{"compound": "β-Si3N4(0001) with 6.0 NH2 and 6.0 NH per nm²", "system": "C atom (bonded to 3 H and C; one of 3 alike) of intact adsorbed AlEt3, coverage 0.67 per nm²", "method": "HSE06 ΔSCF on r2SCAN+rVV10 geometries", "remark": "its lab check passed, but had no case like this", "BE(C 1s) relative to E_vac of the surface prior to adsorption (single-line experimental calibration) [eV]": 288.28}
{"compound": "an intermediate of the gas-phase ligand exchange RuCp2 + Al(CH3)3 → Ru(CH3)Cp + Al(CH3)2Cp", "system": "singlet, with both the old and the new bonds", "method": "ωB97M-V//ωB97X-D3(BJ)", "remark": "not checked against measurements", "relative enthalpy at 298 K (vs. separated reactants) [kJ mol⁻¹]": 130.8}
{"compound": "gas-phase reaction GaHBr2 → GaHBr + Br", "method": "a collision-limit estimate on ωB97M-V//PBE0-D3(BJ)", "remark": "not checked against measurements", "upper bound on log10(k∞/s⁻¹) at 200 °C": -22.1, "upper bound on log10(k∞/s⁻¹) at 300 °C": -15.3, "upper bound on log10(k∞/s⁻¹) at 400 °C": -10.5}
{"compound": "gadolinium-doped tetragonal HfO2 (space group P42/nmc) with Gd on 12.5% of its cation sites and compensating vacancies on 3.12% of its O sites", "system": "clamped to the polar phase's (111) plane at -2% biaxial strain, in its own lowest orientation, one quasi-random Hf28Gd4O62 cell", "method": "DFT-r2SCAN", "remark": "not checked against measurements; the tetragonal cell is distorted, and is tetragonal only on average", "orientationally averaged ε∞": 4.64}